Simulation summary

compound  case  theory  Wiberg bond order from Bi to the ligand's alcohol O  Bi–ligand phosphoryl O Wiberg bond index  lowest Bi–OH2 Wiberg bond index  max. WBI(Bi–OH2)
[Bi(C2H5O7P2)(H2O)4](aq)  roughly pentagonal bipyramidal, singlet, ligand bound by 1 alcohol O and 2 phosphoryl O, protonated at phosphoryl O ×2; ligand, in any protonation state: 1-hydroxyethane-1,1-diphosphonate  ωB97M-V/SMD//B3LYP-D4 with no outer waters  0.56  0.35  0.14  0.20